formula & space group & system & functional & remark & result \\
\hline
ScNi2P2 & P-3m1 & neutral P interstitial, 30-atom cell & TM & - & DOS near E$_F$ (about ±0.4 eV) 0.597 states/eV per atom \\
Ti$_6$TaSiC$_4$ & No. 187 & - & HSE & - & DOS near E$_F$ (about ±0.4 eV) 0.363 states/eV per atom \\
Au$_2$Ag$_8$In(001) & No. 12 & 12.5 Å thick & HISS & - & calculated band gap 0.00 eV \\
VIrCoGa & No. 216 & neutral $\mathrm{Vac_{Ir}}$, 32-atom host supercell, chemical potentials taken from the elemental phases & mBEEF & doubtful: it includes the strain energy of another functional's geometry & formation energy 3.53 eV \\
ordered ScOCl$_{0.5}$Br$_{0.5}$ & - & $\mathrm{Se_{Br}}$ in a sheet, sublattice concentration 1/4 & SevenNet-0 (machine-learned potential) & - & ΔE$_{sub}$ 1.94 eV \\
CuCNS & No. 186 & $\mathrm{Zn_{Cu}}$, sublattice concentration 1/8 & GGA-PBEsol & - & ΔE$_{sub}$ 1.38 eV \\
LuVO4 & Cmcm & Ti substituting for V, 1 in 6 & HSE & - & total spin moment m$_s$ of the cell 1 μ_B \\
V$_2$Pt$_3$Se$_5$Te$_5$ & No. 8 & ultrathin sheet, 1-layer & HSE06+D3(BJ) & - & calculated band gap 0.00 eV \\
MgHg2Te3 & Imm2 & - & r²SCAN & - & electron effective mass 0.06 m_e \\
Ba$_4$Li$_3$AgCu$_4$As$_8$ & No. 121 & - & MS0 & doubtful: it includes the strain energy of another functional's geometry & E$_{mix}$ (ref. BaAgCuAs$_2$ and BaLiCuAs$_2$, both P4/nmm) -8.272 meV/atom \\
CaAlAsO(11$\bar{2}$0) & No. 186 & 9.7 Å thick & DFT-LDA & - & calculated band gap 2.05 eV \\
ordered Rb$_{0.2}$Na$_{0.8}$I(010) & No. 12 & 4.6 Å thick & HSE03 & - & calculated smallest valence-to-conduction band gap at the same k-point 4.269 eV \\
FrK2H3 & P-3m1 & - & GGA-PBEsol & - & mean atomic volume 25.2 Å3/atom \\
ScPdIn$_2$(001) & No. 63 & 7.3 Å thick & r²SCAN & - & DOS near E$_F$ (about ±0.2 eV) 0.604 states/eV per atom \\
Ca$_2$BiS & No. 166 & - & GGA-PBEsol & - & formation enthalpy -1.45 eV per atom \\
TaPt$_2$Se$_6$ & No. 164 & - & DFT-LDA & - & DOS near E$_F$ (about ±0.4 eV) 0.293 states/eV per atom \\
ilmenite CdSnO$_3$ & No. 148 & $\mathrm{Rh_{Sn}}$, sublattice concentration 1/8 & r²SCAN & - & ΔE$_{sub}$ 3.55 eV \\
CdCrF6 & R-3 & Bi substituting for Cd, 1 in 4 & r2SCAN+rVV10 & - & total spin moment m$_s$ of the cell 9 μ_B; max. atomic spin moment m$_s$ 1.995 μ_B \\
K$_2$NaYCl$_6$ & No. 148 & - & GGA-PBEsol & doubtful: the cell and its end members may not have kept one structure & E$_{mix}$ (ref. K$_3$YCl$_6$ and Na$_3$YCl$_6$, both R$\bar{3}$) -8.869 meV/atom \\
Cd2HgS3 & Cm & Cl substituting for S (site 2 of 6), 1 in 18 & GGA-PBEsol & - & ΔE$_{sub}$ 0.16 eV \\
antiperovskite Ca3SnO & Pm-3m & Bi substituting for Sn, 1 in 8 & r2SCAN+D3(BJ)-ATM & doubtful & total spin moment m$_s$ of the cell 0.400 μ_B; max. atomic spin moment m$_s$ 0.007 μ_B \\
AgCu$_2$Al$_4$ & No. 166 & $\mathrm{Hg_{Al}}$ (next to 12 Al), sublattice concentration 1/16 & DFT-LDA & - & DOS near E$_F$ (about ±0.4 eV) 0.277 states/eV per atom \\
La$_5$IrGa$_2$(100) & No. 55 & 15.8 Å thick & GGA-PBEsol & - & surface energy 0.82 J/m2 \\
Hf$_6$FeNi & No. 12 & neutral $\mathrm{V_{Hf}}$ (12-fold site), calculated in a cell of 32 atoms & r²SCAN & - & mean radial shift ⟨Δr⟩ of the defect's first neighbours (negative if inward) 0.037 Å; largest atomic shift in the host crystal 0.217 Å \\
NaTlO$_2$ & No. 141 & $\mathrm{Hg_{Na}}$, sublattice concentration 1/8 & r²SCAN & - & lattice parameter along the a axis 4.782 Å; length of lattice vector c 9.541 Å; ⟨d⟩ from the doped site to its 6 NNs 2.441 Å; relative change in mean atomic volume 1.600 % \\
Zr$_4$N & - & (110) thin film, approx. thickness 11 Å, Sn instead of the outermost Zr & r²SCAN & - & DOS near E$_F$ (about ±0.2 eV) 0.486 states/eV per atom \\
Ag$_4$CuIn$_3$ & No. 156 & neutral $\mathrm{V_{In}}$ (site 2 of 3), calculated in a cell of 32 atoms & HSE & doubtful & DOS near E$_F$ (about ±0.4 eV) 0.226 states/eV per atom \\
LaYMn$_4$Si$_4$ & No. 123 & neutral $\mathrm{Mn_{Si}}$ (4-fold site), 30-atom host supercell, chemical potentials taken from the elemental phases & HSE & doubtful: it includes the strain energy of another functional's geometry & formation energy 3.08 eV \\
ordered Ge$_{0.4}$Si$_{0.6}$ & No. 119 & neutral $\mathrm{V_{Si}}$ (site 3 of 3), 30-atom simulation cell, Ge-rich chemical potentials & vdW-DF2 & doubtful: it includes the strain energy of another functional's geometry & formation energy 2.29 eV \\
Y$_6$GeTe$_3$Se$_2$ & No. 12 & - & HSE & - & DOS near E$_F$ (about ±0.4 eV) 0.348 states/eV per atom \\
ordered Cs$_{0.5}$Rb$_{0.5}$ZnP(11$\bar{2}$0) & No. 164 & 8.1 Å thick & r2SCAN+D3(BJ)-ATM & - & E$_{vac}$ − E$_{CBM}$ 1.70 eV \\
CuAg3Si2S2Se4 & P1 & - & PET-OMAD-S (machine-learned potential) & - & Voigt–Reuss–Hill shear modulus 14.75 GPa; E$_{VRH}$ 40.71 GPa; Γ-point frequency of the computational cell's topmost phonon branch 458.4 cm⁻¹; E$_{mix}$ (ref. Cu$_2$SiSSe$_2$ and Ag$_2$SiSSe$_2$, both Cmc21) 6.979 meV/atom; Voigt-Reuss-Hill Poisson ratio ν$_{VRH}$ 0.380; longitudinal acoustic velocity (polycrystalline average) 3.798 km s⁻¹ \\